Calculated properties

r2SCAN run on amorphous indium-zinc oxide (1:3 In:Zn), In atom (bonded to 5 O at 2.12 to 2.29 Å), no defects, quench #2 (remark: such values missed their lab check, which had only other elements; a learned potential made the glass) finished: QCC C_Q for In-115 = 271 MHz, asymmetry η_Q of the quadrupole coupling tensor = 0.53
HSE06 on r2SCAN geometries run on amorphous phase of In-Ga-Zn-O with 2:2:1 cation stoichiometry, In atom (bonded to 5 O; to 6 O without the defect; 3.18 Å from the defect) at interstitial H (charge -1; as H on metal; nearest metals Ga at 1.7 Å, Zn at 1.7 Å, In at 3.0 Å, Ga at 3.0 Å and In at 3.2 Å) (remark: such values missed their lab check, which had only other elements; a learned potential made the glass; usually not the lowest form at this charge; includes a lasting rearrangement of the glass) finished: QCC C_Q for In-115 = -210 MHz
HSE06 on r2SCAN geometries run on amorphous indium-gallium oxide (1:1 In:Ga), In atom (bonded to 6 O at 2.10 to 2.36 Å) (the higher in coupling of 2 such), no defects, quench #3 (remark: such values missed their lab check, which had only other elements; a learned potential made the glass) finished: QCC C_Q for In-115 = 168 MHz
r2SCAN run on amorphous In-Ga-Zn oxide (In:Ga:Zn = 2:1:1), In atom (bonded to 6 O at 2.11 to 2.43 Å), defect-free, quenched sample 7 (remark: such values missed their lab check, which had only other elements; a learned potential made the glass) finished: QCC C_Q for In-115 = -138 MHz, asymmetry η_Q of the quadrupole coupling tensor = 0.29